Simulation summary

Task: estimate the DFT-HSE06 result for the (C_Al–Ge_Al) defect complex in α-Al2O3 (in its lowest form at each charge) (remark: the supercell may bias an open shell's anisotropy; a charge isn't stable at this strain; not checked against measurements).
Answer: change in formation energy at +2% biaxial strain in the (001) plane (charge +1, Fermi level at the valence band top) 376 meV